crystal & space group & system & method & remark & highest optical phonon frequency at Γ [cm⁻¹] \\
\hline
tetragonal TaRu2RhAl2 & #99 & - & PET-OMat-S (machine-learned potential) & without LO-TO splitting & 394 \\
CsCl-type PuSe & - & - & DFT-PBEsol & without LO-TO splitting & 122 \\
RbTiPO5 & Pna21 & at 5 GPa & DFT-PBEsol & without LO-TO splitting & 1120 \\
BaCu2Ga2 & P4/nmm & - & DFT-r2SCAN & without LO-TO splitting & 221 \\